Calculations on aqueous [CdF3(H2O)2]⁻ (distorted trigonal bipyramidal, singlet) with ωB97M-V/SMD//B3LYP-D4 with no outer waters yield a lowest Wiberg bond order from Cd to F of 0.13, a highest Wiberg bond order from Cd to F of 0.17, a lowest Wiberg bond order from Cd to water of 0.06 and a highest Wiberg bond order from Cd to water of 0.09.